Formula  Space group  System  Theory  Remark  Result
bare W(110)  -  ordered monolayer of the phosphonic acid C4H11O3P (R-PO(OH)2 → RPO3* + H2, R = butyl), 3.54 molecules per nm², 1 per cell  r2SCAN+rVV10 on rev-vdW-DF2 geometries  not checked against measurements  per-molecule reaction energy ΔE_r (from the uncoated surface and gaseous reactant, ΔE_r < 0 favorable) -3.79 eV; work function of the bare surface 5.02 eV
wurtzite aluminum nitride  P63mc  Hg atom occupying an Al lattice site (Hg_{Al}), spin state with total moment 2 μB for defect charge +1 and 1 μB for defect charge 0  DFT-r2SCAN  -  configuration-coordinate difference ΔQ between the q = +1 and q = 0 equilibrium geometries 1.66 amu^½ Å; ΔR_max between charge states +1 and 0 0.10 Å
amorphous InGaZnO4 quenched at 270 K/ps  -  Zn atom (bonded to 4 O; 3.85 Å from the defect) at an O vacancy holding one H (charge +1; as H on metal; the missing O was bonded to 2 In and 1 Ga; nearest metals Ga at 1.5 Å, In at 2.2 Å, In at 2.7 Å, Ga at 3.5 Å and Ga at 3.6 Å)  DFT-r2SCAN  such values missed their lab check; a learned potential made the glass; the sign means little, as η is near 1  zinc-67 quadrupolar coupling C_Q 12.7 MHz; asymmetry parameter of the nuclear quadrupole interaction 0.97
aqueous conversion of [Si(C3H2O4)(OH)3]⁻ (trigonal bipyramidal, singlet, ligand bound by 2 carboxyl O) to [Si(C3H2O4)(OH)3]⁻ (tetrahedral, singlet, ligand bound by 1 carboxyl O)  -  ligand, in any protonation state: malonate  ωB97M-V/SMD//B3LYP-D4 with no outer waters  not checked against measurements  ΔG° at 25 °C 4.1 kJ/mol
a-In–Ga–Zn–O with cation ratio In:Ga:Zn = 1:1:4  -  O atom (neighbours Zn at 1.96 Å (which has 4 O), Zn at 1.97 Å (4 O), Zn at 2.01 Å (4 O), In at 2.22 Å (6 O)), quenched, defect-free, sample ID 1, 1 eV broadening applied, energy calibrant: measured ZnO peak  r2SCAN with a full core hole  not checked against measurements; a learned potential made the glass  O K-edge σ_abs at peak 1 of 4 0.77 Mb; σ_peak (O K-edge, 2nd of 4 peaks) 0.91 Mb; maximum cross-section of the 3rd of 4 peaks in the O K-edge absorption spectrum 0.81 Mb; σ_peak (O K-edge, peak 4 of 4) 0.44 Mb
reaction of adsorbed cyclo[CCHCH(O)CHCH] with adsorbed O to adsorbed cyclo[CCCH(O)CHCH] and OH on Mo(321)  -  -  rev-vdW-DF2  this method missed its lab check  activation energy relative to the separately adsorbed reactants 1.56 eV
2H-molybdenum disulfide  P63/mmc  O atom occupying a S lattice site next to a P atom occupying a S lattice site (O_{S}–P_{S}), 2H polytype, at the measured lattice, charge -1, atom: P with 3 Mo at 2.44 Å and 1 O at 2.81 Å, part of the defect  r2SCAN ΔSCF  such values missed their lab check, which had only other elements  P 2p core-level binding energy shift relative to substitutional P on the S site in charge state -1 0.00 eV; P 2p BE shift due to initial-state effects, relative to the P-on-S defect at q = -1 0.01 eV; core-hole screening contribution to the P 2p binding-energy shift with respect to substitutional P_S with charge -1 -0.01 eV
η2-CuAl  C2/m  -  TASK  not checked against measurements  Sharvin conductance per unit area through the (001) plane 0.613 ×10¹⁵ S/m²; Sharvin conductance per unit area through the (100) plane 0.540 ×10¹⁵ S/m²; Sharvin conductance per unit area through the (010) plane 0.617 ×10¹⁵ S/m²; Sharvin conductance per unit area through the (110) plane 0.615 ×10¹⁵ S/m²; Sharvin conductance per unit area through the (101) plane 0.578 ×10¹⁵ S/m²; Sharvin conductance per unit area through the (011) plane 0.647 ×10¹⁵ S/m²
acetone adsorbed on hydroxylated α-Al2O3(0001), with 15.3 bridging OH per nm²  -  coverage 0.73 per nm², intact  r2SCAN+rVV10  -  surface deformation energy 0.08 eV; E_def(adsorbate) 0.01 eV; interaction energy between the deformed adsorbate and the deformed surface -0.73 eV; ΔE_c,nl on adsorption (nonlocal dispersion term) -0.27 eV
adsorbed Au atom (Au_ad) on free-standing monolayer 1T-SnSe2  -  -  rev-vdW-DF2  depends on the cell's size; such values missed their lab check  E(-/0) - E_VBM 0.81 eV; E_CBM - E(-/0) -0.09 eV; ε(0/-1) − E_vac -5.37 eV
clean silicon (001) surface with a 2×1 reconstruction  -  reaction GeH3CH3(g) → GeH2CH3* + H* (dissociative adsorption) at the two atoms of one dimer (bare Si and bare Si), in-plane supercell area 2.36 nm²  transition-state theory on rev-vdW-DF2//r2SCAN+rVV10  r2SCAN+rVV10 missed its lab check on barriers  log k (base 10, s⁻¹) referenced to the adsorbed state, T = 800 °C 10.7; log k (base 10, s⁻¹) referenced to the adsorbed state, T = 1000 °C 11.0
α-cristobalite SiO2(101) with 4.9 single silanols per nm²  -  etch step (*O)2(*S)SiF + HCl(g) → (*O)(*S)SiClF + *OH (HCl breaking the Si-O back bond; S in place of one of the site's O neighbours), 1.63 nm² cell  transition-state theory on HSE06-D3(BJ)//r2SCAN+rVV10  r2SCAN+rVV10 missed its lab check on barriers  log10(rate/s⁻¹) per free site, from the gas at 1 Torr and 25 °C -18.6; log10(rate/s⁻¹) per free site, from the gas at 1 Torr and 250 °C -9.6; log10(rate/s⁻¹) per free site, from the gas at 1 Torr and 600 °C -4.8; common logarithm of the elementary-step rate constant in s⁻¹ at 25 °C, referenced to the adsorbed state -13.9; common logarithm of the elementary-step rate constant in s⁻¹ at 250 °C, referenced to the adsorbed state -2.8; common logarithm of the elementary-step rate constant in s⁻¹ at 600 °C, referenced to the adsorbed state 3.2
gaseous C3F8⁻  -  doublet, much stretched, anion of: octafluoropropane  ωB97X-D3(BJ)  the ion is at best metastable  minimum interatomic separation between C and F 1.344 Å; shortest C-C distance 1.481 Å
fcc barium  -  crystal structure from r2SCAN  DFT-PBEsol  the lattice has imaginary phonons at 295 K in one or more functionals  Sharvin conductance per unit area through the (001) plane 0.251 ×10¹⁵ S/m²; Sharvin conductance per unit area through the (110) plane 0.257 ×10¹⁵ S/m²; Sharvin conductance per unit area through the (111) plane 0.252 ×10¹⁵ S/m²
gas-phase reaction GaH3 + HF → GaH2F + H2  -  -  transition-state theory on ωB97M(2)//PBE0-D3(BJ)  not checked against measurements; the barrier from the reactants' complex may be much higher  log10(k′/s⁻¹), with k′ the pseudo-first-order rate constant at 100 Pa co-reactant and 200 °C 1.5; log10(k′/s⁻¹), with k′ the pseudo-first-order rate constant at 100 Pa co-reactant and 300 °C 1.9; log10(k′/s⁻¹), with k′ the pseudo-first-order rate constant at 100 Pa co-reactant and 400 °C 2.2
bare monoclinic-phase ZrO2 (-111) substrate  -  surface O atom (bonded to H and 2 Zr; 0.1 Å above the adsorbate-free surface's top heavy atom) beside reacted H2O2 (split into HO2 (on Zr) and H (on O)), 0.75 nm⁻² coverage  r2SCAN on r2SCAN+rVV10 geometries  other products may be lower  atoms-in-molecules (AIM) charge on O in the ground state -1.32 e; O Bader charge (core-hole state, incl. hole charge) -0.87 e
crystal-to-vapor transition 1/2 Nb2I10 → NbI5  -  1 formula unit per primitive cell of the P-1 molecular crystal  rev-vdW-DF2  this method missed its lab check on differences between like compounds; this functional's sublimation energies depend on the pseudopotentials  sublimation energy at 0 K without ZPE 146.0 kJ/mol; Δ_subH at 298 K 141.2 kJ/mol
oxygen vacancy near the a-Al2O3/a-InGaZn4O7 interface  -  5.2 Å deep in a-Al2O3, measured from interface 1  HISS  one site in one model; one charge is only metastable; a nearby site is lower; a lower state of another sort isn't counted; includes a wider rearrangement of the stack; a lower structure may be missing; the same calculation in HSE06 missed its lab check  thermodynamic charge-state transition energy (+2/0) measured from the valence band top of amorphous InGaZn4O7 4.69 eV
reaction Ru(Me-amd)2(CO)2* → Ru(CH3NC(CH3)NCH2)(Me-amd)(CO)2* + H* on Ru(10-15)  -  Me-amd: N,N'-dimethylacetamidinate  harmonic transition-state theory on r2SCAN+rVV10//rev-vdW-DF2  the same calculation in rev-vdW-DF2 missed its lab check on barriers; DFT didn't follow the whole path  log10 of the forward rate constant in s⁻¹ at 200 °C 6.3; log10 of the forward rate constant in s⁻¹ at 300 °C 7.6; log10 of the forward rate constant in s⁻¹ at 400 °C 8.5; log10 of the reverse reaction rate per site in s⁻¹ at unit coverages and 300 °C 2.3; log10 of the reactive uptake coefficient per gas-surface collision at T = 300 °C 0.0
InMe3 adsorbed on Si0.5Ge0.5(100)-(2×1), with one H on each dimer atom  -  coverage 0.82 per nm², reacted: split into InCH3 (on Ge) and 2 × CH3 (on Si), 2 In-C bonds opened  HSE06-D3//r2SCAN+rVV10  not checked against measurements; one random arrangement of the alloy; other products may be lower  reactive adsorption energy E_ads vs. gas-phase adsorbate (more negative = stronger binding) -1.06 eV
model 2 of the polar SiO2/4H-SiC interfaces  -  Si atom (bonded to 1 O at 1.63 Å and 3 C at 1.88 to 1.89 Å; 0.7 Å into the 4H-SiC from the interface at the Si face (0001) of 4H-SiC) in a stack  PBEsol ΔSCF on HSE06 geometries  atoms' shifts narrowly missed their lab check; one small model of the interface; the frozen core made Si's shifts 12% too large in test molecules  Si 2p core-level shift with respect to the mean binding energy in the 4H-SiC interior 0.58 eV; Si 2p ΔBE (initial state only, vs. 4H-SiC interior average) 0.25 eV; Si 2p binding-energy shift due to final-state effects (reference: average line inside the 4H-SiC) 0.33 eV
gas-phase reaction WCl2(OH)4 → WCl2(OH)3 + OH  -  -  ωB97M(2)//PBE0-D3(BJ)  not checked against measurements  DH_298 (bond dissociation enthalpy) 312.8 kJ/mol
H2O adsorbed on Al/Ni-terminated NiAl(110)  -  -  RPBE//rev-vdW-DF2  the same calculation in rev-vdW-DF2 missed its lab check  adsorption energy ΔE_ads (exothermic negative) -0.20 eV
reaction Ir(acac)* → Ir* + acac* on Si-terminated IrSi(011) (axes b < a < c)  -  acac: acetylacetonate  RPBE//rev-vdW-DF2  the barrier may be too low, as DFT didn't follow the whole path  activation energy (E_a) relative to the adsorbed reactant state 0.76 eV